According to r2SCAN with a full core hole, an O atom (neighbours Ga at 1.90 Å (which has 3 O), In at 2.15 Å (6 O), In at 2.20 Å (5 O); 3.25 Å from the defect) at an O vacancy (charge 0; the missing O was bonded to 2 Ga and 1 Zn; nearest metals Ga at 1.6 Å, Ga at 1.7 Å, Zn at 2.7 Å, Ga at 3.4 Å and Zn at 3.5 Å) in amorphous In-Ga-Zn-O (In:Ga:Zn = 2:3:1) (remark: such values missed their lab check; a learned potential made the glass) has a change in oxygen K-edge X-ray absorption onset energy from that of the same atom without the defect of -0.29 eV and a defect-induced shift of the same atom's O K-edge absorption centroid of 0.06 eV.

At the DD-PBE0 + transition-state theory with r2SCAN prefactors level, interstitial hydrogen in amorphous indium gallium zinc oxide (In:Ga:Zn = 2:1:3) (remark: a learned potential made the glass; the activation energy is too high, to judge by measurements) shows a σ_Ea of the defect diffusion coefficient over samples, charge +1, 100 to 400 °C of 0.15 eV.

At the DFT (PBEsol) level, Cl diffusion along the coincidence-site-lattice interface between Cu(111) and β-Si₃N₄(0001) (9:1 surface unit cells, twist angle 0°, in-plane strain in Si₃N₄ of -0.3% and -0.3%) (remark: the same calculation in r2SCAN missed its lab check; an idealized interface) shows an energy penalty for substitutional occupancy by Cl relative to its most stable state there of 0.00 eV, an excess energy of the Cl_Cu–V_Cu defect complex over the most favorable Cl state there of 0.07 eV and an energy of the Cl interstitial/interstitialcy relative to the lowest-energy Cl configuration there of 0.62 eV.

According to HSE06 hybrid DFT, C on O's site next to Ca on Hf's site in monoclinic HfO2 (P21/c) (charge 0, spin 1, on the O site with 3 Hf at a mean 2.08 Å, about C1 symmetry, nucleus: O with 3 Hf at 2.13 to 2.19 Å and 1 Ca at 2.36 Å, 2.79 Å from the atom with the most spin) has a p-projected spin magnetization within the atom's PAW sphere of 0.019 electrons.

According to r2SCAN+rVV10, initially bare rutile TiO2(110), after replacing 0.9 O per nm² by S (cell area 1.15 nm²) (remark: sensitive to the slab's thickness) has a vacuum potential energy step change from the unmodified surface, relative to the deep-slab potential of 0.14 eV.

According to r2SCAN meta-GGA, Ir at the coincidence interface of Cu(111) with Ru(0001) (one solute atom per 0.72 nm², matched at 13:12 surface cells, rotated by 16.1°, Ru strained by -2.7% and -2.7%) (remark: not checked against measurements; an idealized interface, with no sites tried inside the Ru; the conductor would break within itself first) has a ΔE_seg^s, bulk Cu substitutional site → Cu fracture surface (negative if segregation is favored) of 0.15 eV.

At the HSE06 hybrid DFT level, a Pt dopant on a Hf site (PtHf) in hafnium zirconate (Pc, No. 7) (polar orthorhombic phase, Hf and Zr in alternate (001) planes, charge +1, spin 1/2, about C1 symmetry, nucleus: Zr with 7 O at 2.01 to 2.38 Å, 2.38 Å from the atom with the most spin) (remark: hardly checked against measurements for such a metal; the isotropic part is numerically unsure by about 3 MHz; the isotropic part lacks core polarization) shows a ⁹¹Zr principal hyperfine coupling constant of smallest magnitude of 5.67 MHz, a ⁹¹Zr principal hyperfine coupling constant of intermediate magnitude of 5.98 MHz and a ⁹¹Zr hyperfine interaction tensor eigenvalue of greatest magnitude of 6.69 MHz.

At the r2SCAN+rVV10 level, a shorted capacitor of polar (Pca21) Hf0.5Zr0.5O2 (111) between Pt(111) electrodes (6 cation planes thick, ordered alloy, fcc Pt strained to fit the film, abrupt single-domain model, polarization counted from cubic fluorite, with 1 O removed for each outermost cation at its top interface, polarized away from the top interface, at the interface that the polarization points toward) (remark: not checked against measurements) shows a distance between the film's outermost cation plane and the first electrode plane of 2.75 angstrom, a buckling of the first electrode layer of 0.36 angstrom, an areal charge density σ of the nearer electrode half from Bader analysis of -1.93 e/nm², an average Bader charge per O atom in the film's outermost O layer of -1.24 e and a largest outward offset of the film's O from its terminal cation layer of 0.81 angstrom.

According to r2SCAN+rVV10//rev-vdW-DF2, the reaction Al(CH3)2Cl* → Al(CH3)Cl* + CH3* on Al-terminated θ-CuAl2(001) precovered with 2.2 Me-amd per nm² (1.83 nm² cell, Me-amd: N,N'-dimethylacetamidinate) (remark: the same calculation in rev-vdW-DF2 missed its lab check on clean surfaces' barriers; the layer has a lower arrangement that the search missed; the barrier may be too high, as the path starts above the reactants' lowest state; counts from the reactant's rearranged layer; the top may be too high, as its layer is in a higher form than the reactant's; the clean surface's cell may differ in width) has a ΔΔE_TS (covered − clean, each vs. gas phase) of 0.41 eV.

At the HSE06 on r2SCAN geometries level, an H atom (neighbours In at 1.84 Å (which has 4 O), In at 2.00 Å (5 O); nearest O at 2.50 and 2.50 Å) at interstitial H (charge -1; as H on metal; nearest metals In at 1.8 Å, In at 2.0 Å, In at 3.1 Å, In at 3.2 Å and In at 3.2 Å) in amorphous In2O3 (remark: such values missed their lab check, which had only other elements; a learned potential made the glass; usually not the lowest form at this charge) shows a C_Q(²H) of 0.069 MHz and a quadrupole asymmetry parameter η of 0.04.

According to r2SCAN meta-GGA, a Pt dopant on a Si site (PtSi) in 3C-carborundum (F4̄3m, No. 216) (total magnetization (μB): 2 for q = 0, 3 for q = -1) (remark: the spin is unsure) has a total mass-weighted distortion ΔQ (0/-1) of 0.70 amu^½ Å and a largest atom displacement on changing charge state, 0/-1 of 0.05 angstrom.

According to DD-PBE0 on HSE06 geometries, a Sb dopant on a N site (SbN) in aluminium nitride (S = 3/2 center, net charge +3, symmetry ~C3v) (remark: the ground state is unsure) has a combined contribution of all aluminum atoms to the net spin magnetisation of 0.49 electrons, a combined contribution of all nitrogen atoms to the net spin magnetisation of 1.19 electrons and a combined contribution of all antimony atoms to the net spin magnetisation of 1.32 electrons.